Calculated properties

HSE06@PBE run on CuPt-ordered AlGaAs2 finished: calculated maximum gap around the Fermi energy = 1.930 eV, calculated E_LUMO − E_HOMO = 1.930 eV
HSE06@PBE run on SnGeSSe (space group Pm), freestanding sheet, 2L finished: calculated energy gap = 1.3 eV
LDA run on ZrTiSi2 (space group Pmn21), (100) surface, 5.5 Å film finished: calculated energy gap = 0.0 eV
PBE0@PBE run on indium monosulfide (space group P6_3/mmc) (remark: doubtful: the k-mesh, or the interpolation on it, may be too coarse) finished: calculated energy gap = 2.2 eV [experiment: InS (β, orthorhombic, Pnnm): band gap = 2.07 eV (indirect)]
r2SCAN+rVV10 run on rock-salt lead telluride (space group Fm-3m), (110) facet, 13.7 Å thin film finished: CBM depth below vacuum = 3.9 eV [experiment: PbTe (Fm-3m): electron affinity = 4.6 eV]
SevenNet-l3i5 (machine-learned potential) run on AlGa2In2As5 (space group Cm) finished: atomic volume = 26 Å^3/atom
PBEsol run on CaCu5-type Cu5La, hafnium on the lanthanum site (Hf_La), 25% Hf-doped finished: mean density of states in a window of roughly ±0.4 eV centred on EF = 0.599 states/eV per atom
PBE+D3(BJ) run on Ga2CO (space group P3m1), (11-20) facet, 8.3 Å thin film (remark: doubtful: it includes the strain energy of another functional's geometry) finished: E_surf = 1.3 J m⁻²